Simulation summary

compound	case	functional	remark	ion-clamped dielectric constant perpendicular to c	εzz^∞ (z ∥ c)
wurtzite GaN with 12.5% Be and 12.5% Si on the cation sublattice	stress-free, one quasi-random Ga36Be6Si6N48 cell	HSE	the same calculation in r2SCAN+rVV10 missed its lab check	4.92	5.08
wurtzite AlN with 25% Zn and 25% Hf on the cation sublattice	stress-free, one quasi-random Al24Zn12Hf12N48 cell	GGA-PBEsol	the same calculation in r2SCAN+rVV10 missed its lab check	6.01	6.33
wurtzite GaN with silicon substituted on 6.25% of cation sites and a compensating cation-vacancy concentration of 2.08% of cation sites	stress-free, one quasi-random Ga44Si3N48 cell	r2SCAN+rVV10	this method missed its lab check	5.29	5.45
GaN (wurtzite), La content 16.7% of cation sites	(0001) film at -2% biaxial strain, one quasi-random Ga40La8N48 cell	LDA	the same calculation in r2SCAN+rVV10 missed its lab check	6.56	6.81